First-principles data

Q: What does hybrid DFT (HSE06) give for Ir at an interstitial site in β-silicon nitride (charge +1, spin 1, about S6 symmetry, nucleus: Ir with 6 N at 2.46 Å and 6 Si at 2.81 Å, part of the defect and with the most spin) (remark: transition-metal guests' couplings missed their lab check; much of the isotropic part may be the PAW potential's error; the PAW potential made test molecules' isotropic parts too large; the orbital term is left out, and may be large; the isotropic part lacks core polarization; in a test radical the isotropic part was over 25% off the all-electron value)?
A: The ¹⁹³Ir A-tensor principal component of least magnitude is -153 MHz, the ¹⁹³Ir A-tensor principal component (middle by magnitude) is -153 MHz and the ¹⁹³Ir A-tensor principal component of greatest magnitude is -176 MHz.